{"formula": "ordered Mg₀.₅Hg₀.₅SnTe₂", "sg": "P2/m", "case": "neutral Sn vacancy (site 2 of 2), 32-atom cell, from the pure elements", "xc": "BLYP", "remark": "doubtful: it includes the strain energy of another functional's geometry", "E_f [eV]": 0.0}
{"formula": "NiIrBaAs₂", "sg": "I4̄m2", "case": "neutral Ni self-interstitial, 25-atom cell", "xc": "vdW-DF-C09", "DOS near EF (about ±0.4 eV) [states/eV per atom]": 0.576}
{"formula": "Zn₂SrCs₂Se₄(1 1 0)", "sg": "C2/m", "case": "12.2 Å film", "xc": "r2SCAN", "surface energy σ [J/m²]": 0.3}
{"formula": "ZnCsI₃", "sg": "C2/m", "xc": "PBEsol", "length of lattice vector a [Å]": 12.79, "cell length b [Å]": 10.74, "unit cell dimension c [Å]": 6.178, "density ρ [g/cm^3]": 4.531, "average nearest-neighbor distance ⟨dNN⟩ [Å]": 2.841, "β angle of the conventional unit cell [deg]": 92.22}
{"formula": "TiGeO₄(1 0 0)", "sg": "I4̄m2", "case": "3.7 Å film", "xc": "r2SCAN", "average nearest-neighbor distance ⟨dNN⟩ [Å]": 1.824, "film thickness (nucleus to nucleus) [Å]": 2.991, "smallest interatomic separation [Å]": 1.794}
{"formula": "Si₂C(1 0 0)", "sg": "I4̄m2", "case": "9.7 Å film", "xc": "HSE06", "computed band-gap energy [eV]": 0.0}
{"formula": "Mg6GaAl", "sg": "P4/mmm", "case": "neutral Ga-on-Al antisite, 64-atom cell", "xc": "LDA", "remark": "doubtful", "DOS near EF (about ±0.4 eV) [states/eV per atom]": 0.373}
{"formula": "Al₅AgNi₄", "sg": "P4/mmm", "xc": "r2SCAN", "DOS near EF (about ±0.4 eV) [states/eV per atom]": 0.345}